Simulation summary

r2SCAN ΔSCF on r2SCAN+rVV10 geometries predicts that a C atom (in CHCuO2; bonded to H, 2 O and Cu) of the adsorbed product of the step O-Cu(hfac)* + HCOOH → O-Cu(O2CH)* + Hhfac (earlier: Cu(hfac)2 binds at O-H and loses hfac as Hhfac) on silanol-terminated SiO2 (α-cristobalite, (101) face) with 4.9 single ≡Si–OH sites per nm² (surface coverage 0.61 nm⁻²) (remark: its lab check passed, but had no case like this; the product may have lower forms; less sure, as electrons probably drifted into a level that the hole pulls down) has a C 1s BE (vs. E_vac of the adsorbate-free surface, one-point calibration to experiment) of 294.51 eV.